| Compound | Space group | System | Method | Remark | Result |
|---|---|---|---|---|---|
| Zn4Se3Te | No. 25 | +3.6% shear, axes [100] and [001] | rVV10 | - | energy relative to the unstrained cell 1.414 meV/atom; shear stress 0.505 GPa |
| MgBaTeSe | No. 6 | - | DFT (PBEsol) | - | hole mass (harmonic mean over directions) 0.297 m_e; shear modulus (Hill average) 19.25 GPa; Young's modulus (Hill average) 50.04 GPa; highest zone-centre vibration of the computed cell 254.1 cm⁻¹; energy of mixing from BaMgTe2 and BaMgSe2 in the R3m structure 27.78 meV/atom; Poisson's ratio (Hill average) 0.300 |
| NbTaPbO6 | No. 8 | - | HSE06 hybrid DFT | - | calculated band gap 3.9 eV |
| KNaCdTe2 | I-4m2 | on the lattice of KNaHgTe2 | GW (G0W0@r2SCAN) | - | calculated band gap 2.1 eV |
| CoGeSi | No. 216 | - | r2SCAN+rVV10 | - | density of states within about 0.2 eV of the Fermi level 0.367 states/eV per atom; mean Fermi velocity 7.343 10⁵ m/s; Drude plasma energy (mean over directions) 6.326 eV; resistivity times mean free path, ρλ (mean over directions) 9.430 10⁻¹⁶ Ω m² |
| Al4NAs3 | No. 38 | +2% (010) biaxial strain | r2SCAN+rVV10 | doubtful: the average over energy may be far from the value at the Fermi level itself, and can even change the other way | density of states within about 0.2 eV of the Fermi level 0.084 states/eV per atom |
| Na2SiSO6 | No. 146 | - | DFT (PBEsol) | - | electron effective mass 0.61 electron masses |
| Au6PdIn | No. 139 | - | LAK | - | calculated band gap 0.0 eV |
| Ag2Al | No. 139 | - | DFT (PBEsol) | without LO-TO splitting | highest zone-center phonon 217 cm⁻¹ |
| GaW4GeC2 | No. 187 | - | HSE06 hybrid DFT | - | calculated band gap 0.0 eV |
| TaRhCo | P63/mmc | +3% biaxial strain in the (0001) plane, other dimensions held | HSE06 hybrid DFT | - | calculated band gap 0.0 eV |
| BaCaO2 | P63/mmc | - | HISS | - | bulk modulus 96 GPa |
| Al2IrRu3Ti2 | No. 123 | - | optB88-vdW | - | formation energy -0.9 eV per atom |
| Cd3PbSe2S2 | No. 5 | +4.5% shear, axes [001] and [010] | r2SCAN meta-GGA | - | calculated smallest direct gap 2.240 eV |
| AlSr | No. 63 | - | MS1 | doubtful: it relaxed to a cell whose proportions differ from the given one's by over 8% | formation energy -0.2 eV per atom |
| InCuCa2S4 | No. 121 | - | DFT (PBEsol) | doubtful | static dielectric constant 9 |
| LaSc4 | I4/mmm | +2.4% uniaxial strain along [001] | SevenNet-l3i5 (machine-learned potential) | - | lowest optical phonon at the zone centre (negative if imaginary) 58.23 cm⁻¹ |
| Zn3Rh2IrZr3 | No. 189 | - | BEEF-vdW | - | density of states within about 0.2 eV of the Fermi level 0.826 states/eV per atom |
| PtMoNbTi | No. 216 | - | r2SCAN meta-GGA | - | volume 16 Å³ per atom |
| Sc4Si3 | No. 220 | - | DFT (PBEsol) | - | density of states within about 0.4 eV of the Fermi level 0.519 states/eV per atom; shear modulus (Hill average) 56.51 GPa; Young's modulus (Hill average) 140.6 GPa; elastic constant C11 197.0 GPa; elastic constant C12 38.87 GPa; elastic constant C44 45.00 GPa |
| PbMgSe2 | No. 31 | - | DFT-LDA | - | formation energy -0.8 eV per atom |
| ZnHg2CdS4 | No. 8 | uniaxial strain ∥ [100]: -1.5% | r2SCAN meta-GGA | without LO-TO splitting | highest zone-center phonon 317 cm⁻¹ |
| Ba2CaB2Se5S | P1 | - | HSE06 hybrid DFT | - | highest zone-centre vibration of the computed cell 830.7 cm⁻¹; energy of mixing from Ba2CaB2S6 and Ba2CaB2Se6 in the C2/m structure 1.626 meV/atom |
| In4CuNi | No. 123 | at the lattice parameters of NiAuIn4 | DFT (PBEsol) | - | density of states within about 0.2 eV of the Fermi level 0.387 states/eV per atom |
| ZnPdHfSi2 | No. 119 | - | r2SCAN-L | - | volume 15 Å³ per atom |
| Ba2MgCdZn2Se6 | C2/m | +0.8% biaxial strain in the (010) plane | DFT (PBEsol) | without LO-TO splitting | highest zone-center phonon 239 cm⁻¹ |
| Pt3Ni2Co4 | No. 12 | - | HSE06 hybrid DFT | - | volume 13 Å³ per atom |
| NiLaCa2Sr | No. 123 | - | r2SCAN+rVV10 | doubtful: it includes the strain energy of another functional's geometry | formation energy -0.1 eV per atom |
| Nb4B2SnO | P-6m2 | - | DFT-LDA | - | density of states within about 0.2 eV of the Fermi level 0.447 states/eV per atom |
| PbCdF6 | No. 148 | - | HSE06 hybrid DFT | doubtful: it relaxed to a cell whose proportions differ from the given one's by over 8% | formation energy -2.1 eV per atom |
| TaZr | No. 129 | - | HSE03 | - | volume 21 Å³ per atom |
| PdCoGe4 | No. 166 | -3% (0001) biaxial strain | DFT (PBEsol) | without LO-TO splitting | highest zone-center phonon 248 cm⁻¹ |